[r2SCAN] Yb2MgRuO6 [R-3]: m*_DOS (electrons) = 26 m_0, N_c at 300 K = 3.4e+21 cm^-3, separation between the lowest conduction band and the next one of the same spin = 0.16 eV, hole effective mass m_h* = 37 m_0, hole DOS mass m_dh = 18 m_0, 300 K effective density of valence-band states N_V = 1.9e+21 cm^-3
[r2SCAN] AgGa3Sn [P21/m]: electronic density of states N(E_F) with SO coupling = 0.39 per eV per atom
[r²SCAN+rVV10] Ba8PtO2 [C2/m]: slope of ln(magnetic moment) vs. ln(volume) = -0.14, bulk modulus = 10.3 GPa
[r²SCAN shifted to the HSE06 gap] SrHfF6 [Cmme]: refractive index n (λ → ∞) = 1.52, optical dielectric constant = 2.32, n(589 nm) = 1.53, Δn(λ → ∞) = 0.016, refractive-index anisotropy at 589 nm = 0.017, Abbe coefficient = 99
[r2SCAN] Ca2NiCoN2 [Pmmm]: main component V_zz of the EFG tensor at Ca = -2.68 ×10²¹ V/m², asymmetry parameter of the electric field gradient at Ca = 0.23, abs(C_Q) for Ca = 2.65 MHz, Ca NQR frequency ν_NQR (highest line) = 0.564 MHz, main component V_zz of the EFG tensor at Ni = -2.46 ×10²¹ V/m², asymmetry parameter of the electric field gradient at Ni = 0.00
[r2SCAN] HfCoAs [Pnma]: real part of the dielectric function at 633 nm = 5.7, ε_2 at 633 nm = 21
[r2SCAN] hexagonal chromium disilicide: electron effective mass in the ab plane = 0.89 m_0, electron effective mass along c = 1.6 m_0; vs measured: electron mass = 20.2 m_e (C40, density-of-states), electron mass = 7 m_e (C40, density-of-states, approximate)
[r2SCAN] Ba2Pd4Zn3Ga [P-4m2]: bandwidth of hyperbolic dispersion = 0.00 eV, ⟨ε_2^inter⟩ (800–2500 nm) = 40